Calculated properties

N in place of one Mo atom 2.4 Å below the Si-terminated hexagonal MoSi2(10-11) surface, N relaxes off the site | r2SCAN+rVV10 on rescaled rev-vdW-DF2 geometries (remark: the same calculation in rev-vdW-DF2 missed its lab check on pure metals; metastable, as the impurity lies lower away from the site) | substitution energy (N taken from gaseous NH3 minus 3/2 H2, Mo returned to solid Mo) 3.39 eV | segregation energy (from the like site 4.6 Å deep, negative if this site is favored) -1.33 eV
splitting of SiF3–CH3 (a cluster mimicking low-k organosilica) at the Si–C bond by OH⁻ under aqueous conditions, 1 further explicit water, etchant at 1 mol/L, associative path | ωB97M-V/SMD//B3LYP-D4 (remark: this method missed its lab check; with so few waters the separated reactants lie too high, so the etchant seems too reactive) | Gibbs energy barrier at 25 °C (largest rise from the reactants or any minimum reached first) 144.3 kJ/mol | log10 of the Eyring rate per bond in s⁻¹ (25 °C, 1 mol/L of etchant) -12.5 | log10 of the second-order Eyring rate constant per bond in L mol⁻¹ s⁻¹ (25 °C, dilute limit) 0.5
InGaZnO4 in the amorphous state, O atom (bonded to 2 Ga and 1 Zn; to 3 Ga without the defect; 1.62 Å from the defect) at an O vacancy (charge 0; the missing O was bonded to 2 Ga and 1 Zn; nearest metals Ga at 1.1 Å, Zn at 2.1 Å, Ga at 2.8 Å, Ga at 3.0 Å and Ga at 3.2 Å) | r²SCAN (remark: such values missed their lab check; a learned potential made the glass) | quadrupole coupling C_Q of ¹⁷O 4.32 MHz | field-gradient asymmetry η 0.70
a-SiO2 (4.1 OH/nm²), reaction O-H* + AlMe2(OiPr) → O-AlMe(OiPr)* + CH4 (AlMe2(OiPr) = isopropoxodimethylaluminium) at a full inhibitor layer of (dimethylamino)trimethylsilane (bound by SiMe3(NMe2) + H* → SiC3H9* + C2H7N; 2.8 per nm²), 1.45 nm² cell, gas at 10 Pa | transition-state theory on optB88-vdW//r2SCAN+rVV10 (remark: not checked against measurements; one patch of a glass that a learned potential made; the slab has a lower form; with estimated vibrations) | log10 of the net rate per site in s⁻¹, ignoring competing reactions (150 °C) -6.5 | log10 of the net rate per site in s⁻¹, ignoring competing reactions (250 °C) -6.0 | log10 of the net rate per site in s⁻¹, ignoring competing reactions (350 °C) -5.7
SiHCl3 adsorbed on Si-terminated Mo5Si3(110) | rev-vdW-DF2 | zero-point energy change on adsorption -0.01 eV | net Bader charge on the adsorbate -0.06 e | work function change on adsorption (one adsorbate per 1.01 nm²) -0.11 eV | highest harmonic wavenumber of the adsorbate 1997 cm-1
gas-phase reaction SnBr4 + H2O → SnBr3(OH) + HBr | CCSD(T)//PBE0-D3(BJ) (remark: not checked against measurements) | reaction enthalpy at 298 K 71.1 kJ/mol
dissociative electron ionisation of an isolated VO2 molecule into VO⁺, atomic oxygen and 2 outgoing electrons | B2GP-PLYP-D3(BJ)//ωB97X-D3(BJ) (remark: not checked against measurements) | thermochemical threshold energy at 0 K 12.97 eV
prereactive complex in the gas-phase abstraction reaction of H atoms with In(CH3)3 forming In(CH2)(CH3)2 and H2, doublet | PBE0-D3(BJ)//ωB97X-D3(BJ) (remark: not checked against measurements) | enthalpy at 298 K relative to the separated reactants -48.3 kJ/mol